According to r2SCAN+rVV10, the reaction Hf(NMe2)4 → C8H23HfN4* + H* (by C-H scission; Hf(NMe2)4 = tetrakis(dimethylamido)hafnium) at a full inhibitor layer of CF3COOH (bound by CF3COOH → C2O2F3* + ½ H2; 6.3 per nm²), less one molecule per cell, on bare Ru(0001) (1.57 nm² cell) (remark: not checked against measurements) has a transition-state energy (relative to the separated reactants) of -0.02 eV, a shift of the transition-state energy by the inhibitor (inhibited less uninhibited surface, each at its best site) of 3.56 eV and a reaction energy (from the separated reactants to the adsorbed products) of -1.12 eV.
At the r2SCAN+rVV10 level, the reaction [C3H8N]* + HfCl4 → Cl* + [C3H8N]HfCl3* at a full inhibitor layer of trimethylamine (bound by NMe3 → C3H8N* + ½ H2; 3.4 per nm²) on bare W(110) (1.48 nm² cell) (remark: not checked against measurements; includes a rearrangement of the surface; the top may be a constrained point on the way into the layer) shows a transition-state energy (relative to the separated reactants) of 0.21 eV and an activation barrier (from the adsorbed state) of 0.72 eV.
According to optB88-vdW//r2SCAN+rVV10, the reaction OH* + pyrrole → NC4H4* + H2O on amorphous SiO2 with 4.1 OH/nm² (1.45 nm² surface unit cell) (remark: r2SCAN+rVV10 missed its lab check on barriers; an approximate top, which may be no true saddle; one patch of a glass that a learned potential made; the slab has a lower form) has a transition-state energy (relative to the separated reactants) of 0.69 eV.
At the optB88-vdW//r2SCAN+rVV10 level, the reaction N-H* + Hf(MeCp)2Me(OMe) → N-Hf(MeCp)2(OMe)* + CH4 (Hf(MeCp)2Me(OMe) = methoxo(methyl)bis(methylcyclopentadienyl)hafnium) at a full inhibitor layer of acetic acid (bound by AcOH + NH2* → C2H3O2* + NH3; 4.3 per nm²), less one molecule per cell, on amorphous Si3N4 with 4.3 NH2 and 4.3 NH per nm² (1.16 nm² cell) (remark: not checked against measurements; a spectator ligand has slipped on or left its metal; its edge-sharing tetrahedra may be unusually reactive; one patch of a glass that a learned potential made; the slab has a lower form) shows a transition-state energy (relative to the separated reactants) of 0.82 eV, an activation barrier (from the adsorbed state) of 2.16 eV, a shift of the transition-state energy by the inhibitor (inhibited less uninhibited surface, each at its best site) of 0.98 eV, a reaction energy (from the separated reactants to the adsorbed products) of -1.31 eV and a reaction energy (from the separated reactants to the separated products) of -1.25 eV.
At the HSE06-D3(BJ)//r2SCAN+rVV10 level, the reaction O-H* + MoCl5 → O-MoCl4* + HCl at a full inhibitor layer of benzenethiol (bound by PhSH + OH* → C6H5S* + H2O; 2.7 per nm²) on amorphous Al2O3 with 7.2 OH/nm² (1.11 nm² surface unit cell) (remark: not checked against measurements; from a constrained structure, not a true saddle; one patch of a glass that a learned potential made; the slab has a lower form) shows a transition-state energy (relative to the separated reactants) of -0.44 eV, an activation barrier (from the adsorbed state) of 1.40 eV and a shift of the transition-state energy by the inhibitor (inhibited less uninhibited surface, each at its best site) of 1.01 eV.
At the r2SCAN+rVV10 level, the reaction Ru(tmm)(CO)3 → Ru(tmm)(CO)2* + CO* (Ru(tmm)(CO)3 = tricarbonyl(trimethylenemethane)ruthenium) at a full inhibitor layer of ethanethiol (bound by EtSH → C2H5S* + ½ H2; 5.0 per nm²) on clean TiN(100) surface (1.78 nm² surface unit cell) (remark: not checked against measurements; a higher saddle may lie on the way; from a constrained structure, not a true saddle) shows a transition-state energy (relative to the separated reactants) of 1.43 eV and a shift of the transition-state energy by the inhibitor (inhibited less uninhibited surface, each at its best site) of 2.20 eV.
At the rev-vdW-DF2//r2SCAN+rVV10 level, the reaction [C2H5O]* + Hf(NMe2)4 → NMe2* + [C2H5O]Hf(NMe2)3 (Hf(NMe2)4 = tetrakis(dimethylamido)hafnium) at a full inhibitor layer of ethanol (bound by EtOH → C2H5O* + ½ H2; 4.7 per nm²) on bare copper(111) (1.48 nm² surface unit cell) (remark: not checked against measurements; from a constrained structure, not a true saddle) shows a transition-state energy (relative to the separated reactants) of 0.11 eV and an activation barrier (from the adsorbed state) of 0.65 eV.